Compound; System; Method; Remark; Result
Co(PF3)3 adsorbate on CoSi2(111), Si-terminated; -; rev-vdW-DF2; -; "shortest Co(adsorbate)–Co(surface) bond length 2.60 angstrom; closest Co(ads)–Si(surf) contact 2.65 angstrom; cobalt–phosphorus bond length in the adsorbate 2.10 angstrom; fluorine–phosphorus bond length in the adsorbate 1.58 angstrom"
model 2 of the amorphous SiO2/amorphous InGaZnO4 heterostructure; "In atom (bonded to 5 O at 2.09 to 2.29 Å; 3.7 Å from the defect's centre; 0.4 Å into the amorphous InGaZnO4 from the interface) at an O vacancy with added H (charge +1; 2.8 Å into the amorphous SiO2 from the interface) in a stack"; r²SCAN ΔSCF on HSE06 geometries; "atoms' shifts narrowly missed their lab check; one small model of the interface; atoms move off their sites"; change in the same atom's In 3d binding energy on introducing the defect 0.81 eV